Simulation summary

crystal  space group  functional  remark  energy of mixing from TiNbSe and TiNbS in the P4/nmm structure [meV/atom]
Ti2Nb2SeS  Imma  r2SCAN+SOC  doubtful: it includes the strain energy of another functional's geometry  2.869